Computed values

clean Ru(0001) surface, reaction HfCp(NMe2)3 → C11H22HfN3* + H* (by C-H scission; HfCp(NMe2)3 = (cyclopentadienyl)tris(dimethylamido)hafnium) at a full inhibitor layer of benzenethiol (bound by PhSH → C6H5S* + ½ H2; 1.9 per nm²), less one molecule per cell,, 1.57 nm² cell, gas at 10 Pa by transition-state theory on r2SCAN+rVV10 (remark: not checked against measurements; an unconfirmed saddle; the inhibitors move aside, over an unknown barrier; with estimated vibrations) -> Arrhenius E_a of the reaction from the adsorbed state at 250 °C 0.42 eV, log10 of the prefactor of the reaction from the adsorbed state in s⁻¹ at 250 °C 13.1, log10(k/s⁻¹) from the adsorbed state at 250 °C 9.0, common logarithm of the rate coefficient for the reverse process (per second) at 250 °C 6.5, log10 of the fraction of impinging molecules that react at 250 °C 0.0